First-principles data

We ran r2SCAN+rVV10 on a Ge dangling bond (backed by two Si and one Ge) near the interface of SiO2 on relaxed Si0.5Ge0.5(001) (0.9 Å into the Si0.5Ge0.5 from interface 1, total charge 0, reaction: Ge• + HCl → Ge-Cl + H) (remark: one path at one site in one model; the released atom ends up bonded, not free; an end point may not be fully relaxed; the path dips below its end; the products have a lower arrangement; not checked against measurements) and found that its ΔE_FS vs. DB⁰ + HCl(g) is 0.19 eV.